With PET-OMat-S (machine-learned potential), we obtain for SnZnAu2Se4 in I-42m, #121 (remark: without LO-TO splitting) a highest optical phonon frequency at Γ of 193 cm-1.

With DFT (PBE), we obtain for Tl3ClBr2 in P-6m2, #187 (+1.2% (0001) biaxial strain) (remark: without LO-TO splitting) a highest optical phonon frequency at Γ of 129 cm-1.